Calculated properties

| compound | symmetry | method | volumetric mass density [g/cm^3] | atomisation energy per atom [eV/atom] |
|---|---|---|---|---|
| Ba5Sb2O2 | P4/mmm | r2SCAN meta-GGA | 5.27 | 4.30 |
| Li3LaMoN4 | I222 | r2SCAN meta-GGA | 4.75 | 4.63 |